| formula | space group | functional | result |
|---|---|---|---|
| GeIr2SiZr2 | #31 | r²SCAN | density ρ 11.26 g/cm3; average distance from each atom to its closest neighbor 2.578 Å; cell length a 4.000 Å; unit cell dimension b 6.596 Å; length of lattice vector c 7.465 Å; Ge–neighbour distance averaged over the 9 closest atoms 2.694 Å |
| Ag4Ge5Si3Zr4 | #107 | r²SCAN | density ρ 7.300 g/cm3; average distance from each atom to its closest neighbor 2.720 Å; cell length a 5.430 Å; length of lattice vector c 19.19 Å; Ge–neighbour distance averaged over the 8 closest atoms 2.801 Å; Si–neighbour distance averaged over the 8 closest atoms 2.745 Å |
| CaMg2Sr7Zn6 | #42 | r²SCAN | density ρ 3.753 g/cm3; average distance from each atom to its closest neighbor 3.305 Å; cell length a 11.10 Å; unit cell dimension b 15.75 Å; length of lattice vector c 11.08 Å; Sr–neighbour distance averaged over the 14 closest atoms 3.639 Å |
| B8MnW3 | #6 | r²SCAN | density ρ 10.66 g/cm3; average distance from each atom to its closest neighbor 1.909 Å; cell length a 5.182 Å; unit cell dimension b 2.991 Å; length of lattice vector c 7.182 Å; interaxial angle β in the conventional cell 104.2 degrees |
| BiNb2O8Y | #82 | HSE06 | density ρ 6.600 g/cm3; average distance from each atom to its closest neighbor 1.948 Å; cell length a 5.249 Å; length of lattice vector c 11.17 Å; Bi–neighbour distance averaged over the 8 closest atoms 2.431 Å; Y–neighbour distance averaged over the 8 closest atoms 2.374 Å |
| TiSn2TaSe8 | P2/m | r²SCAN+D3(BJ) | density ρ 6.142 g/cm3; average distance from each atom to its closest neighbor 2.605 Å; cell length a 6.090 Å; unit cell dimension b 3.664 Å; length of lattice vector c 13.30 Å; interaxial angle β in the conventional cell 90.28 degrees |
| BCdCl2CsO3Zn | #146 | GGA-PBEsol | density ρ 3.333 g/cm3; average distance from each atom to its closest neighbor 1.970 Å; cell length a 5.138 Å; length of lattice vector c 28.79 Å; Zn–neighbour distance averaged over the 3 closest atoms 1.948 Å; Cd–neighbour distance averaged over the 3 closest atoms 2.178 Å |
| Sn4Cd2Te3S3 | Amm2 | r²SCAN | density ρ 5.923 g/cm3; average distance from each atom to its closest neighbor 2.798 Å; cell length a 6.087 Å; unit cell dimension b 6.085 Å; length of lattice vector c 17.84 Å; S–neighbour distance averaged over the 6 closest atoms 2.979 Å |
| Cd3Ga5Mg | #42 | GGA-PBEsol | density ρ 6.841 g/cm3; average distance from each atom to its closest neighbor 2.949 Å; cell length a 4.212 Å; unit cell dimension b 12.78 Å; length of lattice vector c 12.81 Å; Cd–neighbour distance averaged over the 12 closest atoms 3.016 Å |
| Cs3RbGd4Se8 | R-3m | GGA-PBEsol | density ρ 5.742 g/cm3; average distance from each atom to its closest neighbor 3.044 Å; cell length a 8.460 Å; length of lattice vector c 24.43 Å; Rb–neighbour distance averaged over the 6 closest atoms 3.502 Å; Cs–neighbour distance averaged over the 6 closest atoms 3.514 Å |
| Sn4Si9C | Cm | r²SCAN | density ρ 4.035 g/cm3; average distance from each atom to its closest neighbor 2.304 Å; cell length a 17.01 Å; unit cell dimension b 3.916 Å; length of lattice vector c 9.813 Å; interaxial angle β in the conventional cell 111.4 degrees |
| Pd8Pt4Ti3Zr | #139 | r²SCAN | density ρ 12.78 g/cm3; average distance from each atom to its closest neighbor 2.736 Å; cell length a 7.802 Å; length of lattice vector c 7.968 Å; Zr–neighbour distance averaged over the 12 closest atoms 2.804 Å; Ti–neighbour distance averaged over the 12 closest atoms 2.770 Å |